First-principles data

Cd1 Ge1 In2 O5 in P3m1 by rev-vdW-DF2 => volume 14 Å³/atom
YRhC in P42/mmc, on the lattice of YCoC by r2SCAN meta-GGA => density of states within about 0.2 eV of the Fermi level 0.441 states/eV per atom, shear modulus (Hill average) 66.47 GPa, Young's modulus (Hill average) 179.6 GPa, elastic constant C11 594.3 GPa, elastic constant C12 106.0 GPa, elastic constant C13 133.2 GPa
C5H12Cl2N4OZn in P-1, external pressure of 1.5 GPa by PET-OMat-S+D3(BJ) (machine-learned potential) (remark: without LO-TO splitting) => highest zone-center phonon frequency 3497 cm-1
O8 U3 in Cmmm, Cmmm starting structure by rVV10+U => net magnetic moment 0.2 μB/atom